Computed values

Calculations on the recoil ejection of GeF from the surface of pristine Ge(100) in the p(2×2) buckled-dimer reconstruction after an uptake of 3.1 F atoms nm⁻² (one run with GeF recoiling as a unit at an initial 5.666 eV along the outward normal, bound to the surface by 3 Ge–Ge bonds, its Ge starting 1.67 Å below the uppermost atom, 1.28 nm² supercell at 0 K) with r2SCAN molecular dynamics yield a kinetic energy of the GeF along the normal (at 15.83 fs) of 4.91 eV, a kinetic energy of the GeF along the normal (at 33.5 fs) of 3.32 eV, a kinetic energy of the GeF along the normal (at 53.11 fs) of 2.39 eV, a kinetic energy of the GeF along the normal (at 76 fs) of 1.87 eV, a kinetic energy of the GeF along the normal (at 105.42 fs) of 1.36 eV and a kinetic energy of the GeF along the normal (at 134.84 fs) of 0.97 eV.